With DLPNO-CCSD(T)/CBS//B3LYP-D4 plus ωB97M-V/SMD solvation with no outer waters, we obtain for the aqueous equilibrium [Ag(C3H4N2)(H2O)2]⁺ + C3H4N2 ⇌ [Ag(C3H4N2)2]⁺ + 2 H2O (ligand, in any protonation state: imidazole) (remark: the same calculation in ωB97M-V/SMD missed its lab check; the method's mean absolute error on like measurements is 9.5 log units) a decadic logarithm of the complexation constant at 25 °C of 8.1.